Q: What does SevenNet-0 (machine-learned potential) give for Bi2AlGaO6 in Cm?
A: The ΔHf is -1.85 eV atom⁻¹.

Task: estimate the optB88-vdW result for tetragonal BaGeN2 in P4/nmm.
Answer: ΔHf -0.62 eV atom⁻¹

Task: estimate the RPA@PBEsol result for CrNi in P4/mmm (remark: doubtful: it includes the strain energy of another functional's geometry).
Answer: ΔHf 0.06 eV atom⁻¹

Task: estimate the GGA-PBEsol result for orthorhombic Sr2CdSi in Amm2.
Answer: ΔHf -0.33 eV atom⁻¹

Q: What does MACE-MPA-0 (machine-learned potential) give for hexagonal IrCuAl2 in P-6m2?
A: The ΔHf is -0.39 eV atom⁻¹.

Task: estimate the r²SCAN result for tetragonal CuNi2Si in P4/mmm.
Answer: ΔHf -0.31 eV atom⁻¹

Task: estimate the BEEF-vdW result for hexagonal CaAg3Zn2 in P6/mmm (remark: doubtful: it includes the strain energy of another functional's geometry).
Answer: ΔHf -0.14 eV atom⁻¹

Q: What does PET-OMat-S (machine-learned potential) give for tetragonal Ca2GaSn in P4/mmm?
A: The ΔHf is -0.53 eV atom⁻¹.

Q: What does rVV10 give for Au2SiTe3 in Cmc21?
A: The ΔHf is 0.05 eV atom⁻¹.

Q: What does PET-OMAD-S (machine-learned potential) give for Zr2Ti2AsSb in I4mm?
A: The ΔHf is -0.87 eV atom⁻¹.

Task: estimate the r²SCAN result for Pt10GaSn in P-1.
Answer: ΔHf -0.24 eV atom⁻¹

Q: What does r2SCAN-L give for trigonal Pb2SnS2Te in P-3m1?
A: The ΔHf is -0.52 eV atom⁻¹.

Q: What does MACE-MPA-0 (machine-learned potential) give for orthorhombic GePtO4 in Cmmm?
A: The ΔHf is -1.14 eV atom⁻¹.

Task: estimate the LAK result for tetragonal Cr8Al3B in P422 (remark: doubtful: it includes the strain energy of another functional's geometry).
Answer: ΔHf 0.57 eV atom⁻¹

Q: What does r2SCAN+SOC give for V2Rh3Ir3 in P-6m2?
A: The ΔHf is -0.49 eV atom⁻¹.

Q: What does r²SCAN give for cubic ordered Zn0.25Cd0.75O in P-43m?
A: The ΔHf is -1.28 eV atom⁻¹.

Task: estimate the PET-OMAD-S (machine-learned potential) result for tetragonal ScCdPt2In2 in P-4m2.
Answer: ΔHf -0.59 eV atom⁻¹

Task: estimate the MACE-MPA-0 (machine-learned potential) result for cubic ordered YGa0.5Al0.5 in Fm-3m.
Answer: ΔHf -0.51 eV atom⁻¹

Q: What does HSE give for tetragonal Hg4SnSe5 in I4/mmm?
A: The ΔHf is -0.18 eV atom⁻¹.

Task: estimate the MACE-MPA-0+D3(BJ) (machine-learned potential) result for trigonal ordered In0.375Ga0.625Se0.625S0.375 in P3m1.
Answer: ΔHf -0.59 eV atom⁻¹

Task: estimate the PET-OMat-S (machine-learned potential) result for tetragonal HfPd2Cu in I4/mmm.
Answer: ΔHf -0.65 eV atom⁻¹

Q: What does r²SCAN give for trigonal ordered In0.75Ga0.25P in P3m1?
A: The ΔHf is -0.38 eV atom⁻¹.

Task: estimate the GGA-PBEsol result for orthorhombic Pd4Cu2InSn in Cmmm.
Answer: ΔHf -0.43 eV atom⁻¹

Q: What does SevenNet-0 (machine-learned potential) give for orthorhombic Ta3Co3Rh2 in Amm2?
A: The ΔHf is -0.31 eV atom⁻¹.